Calculated properties

DD-r2SCANH with spin-orbit coupling run on rhombohedral Bi1 Lu1 O3 (R3c) finished: computed band-gap energy = 4.43 eV
HSE06 run on Mg3HgTe4 (I-42m) finished: computed band-gap energy = 2.24 eV
HSE06 run on Zn4SeS3 (R3m) finished: computed band-gap energy = 2.64 eV
HSE06 run on monoclinic As3 Mg2 P1 Si2 (C2) finished: computed band-gap energy = 1.84 eV
HSE06 run on tetragonal Be1 Ge1 P2 (I4̄2d) finished: computed band-gap energy = 1.62 eV
r2SCAN run on cubic Be1 Te4 Zn3 (P4̄3m) finished: computed band-gap energy = 2.29 eV
HSE06 run on orthorhombic Ca1 O3 Sn2 (Pnma) finished: computed band-gap energy = 2.30 eV
r2SCAN+rVV10 run on tetragonal Bi1 In1 Sr1 (P4/nmm) finished: computed band-gap energy = 0.00 eV
HSE06 run on rhombohedral Ca1 Cu3 S3 (R3̄) finished: computed band-gap energy = 0.00 eV
r2SCAN run on trigonal Ac1 Mn2 O6 (P3̄1m) finished: computed band-gap energy = 0.00 eV
HSE06 run on tetragonal Ag1 Bi1 O1 Te1 (P4/nmm) finished: computed band-gap energy = 0.59 eV
HSE06 run on cubic Cl6 Cs2 Li1 Tb1 (Fm3̄m) (remark: 4f levels left out) finished: computed band-gap energy = 6.39 eV
HSE06 run on orthorhombic Al1 Li1 S4 Sn1 (Imma) finished: computed band-gap energy = 1.79 eV
r2SCAN run on monoclinic Bi4 Na2 O7 (C2/c) finished: computed band-gap energy = 3.11 eV
r2SCAN run on trigonal Ga1 O3 Sn1 (P3̄1m) finished: computed band-gap energy = 2.00 eV
HSE06 run on monoclinic S6 Sc1 Y3 (P2₁/m) finished: computed band-gap energy = 1.81 eV
r2SCAN+rVV10 run on tetragonal O6 Ra1 Sr1 Ti2 (I4mm) finished: computed band-gap energy = 2.27 eV
HSE06 run on trigonal F6 Ni2 Sr1 (P3̄1m) finished: computed band-gap energy = 6.34 eV
HSE06 run on LuBiTe3 (R3m) (remark: without spin-orbit coupling) finished: computed band-gap energy = 1.32 eV
G0W0 with spin-orbit coupling run on pyrite-type CdSe₂ finished: computed band-gap energy = 1.61 eV
HSE06+D3 run on monoclinic Cs1 S2 Sb1 (P2₁/c) finished: computed band-gap energy = 2.66 eV
r2SCAN run on Na3Rh4Ga4 (I-43m) finished: computed band-gap energy = 0.00 eV
HSE06 run on MgV2O5 (Cmcm) finished: computed band-gap energy = 3.81 eV
HSE06+D3 run on WS2 (P63/mmc) finished: computed band-gap energy = 1.29 eV; vs measured: band gap = 1.35 eV (indirect, bulk)
HSE06 run on La2Ti2O7 (Cmc21) finished: computed band-gap energy = 4.44 eV; vs measured: La2Ti2O7 (monoclinic perovskite, P21): band gap = 3.8 eV
r2SCANh run on monoclinic Cd1 Cu2 S3 Se1 Sn1 (Cm) finished: computed band-gap energy = 0.90 eV
HSE06 run on Si2BP (Pna21) finished: computed band-gap energy = 1.09 eV
HSE06 run on monoclinic Bi1 Ca2 F1 (P2₁/c) finished: computed band-gap energy = 1.56 eV
r2SCAN run on orthorhombic Hg1 Mg2 (Pnma) finished: computed band-gap energy = 0.00 eV; vs measured: Hg1 Mg2 (phase not stated): band gap = 0 eV (a metal, no gap)
HSE06 run on cubic Al2 O1 Zr3 (P4₁32) finished: computed band-gap energy = 0.00 eV
HSE06 run on InGeO3 (P-31m) finished: computed band-gap energy = 3.32 eV
GW (G0W0 from HSE06) run on tetragonal In2 Sn1 Te1 (I4̄2d), start: HSE06 finished: computed band-gap energy = 0.35 eV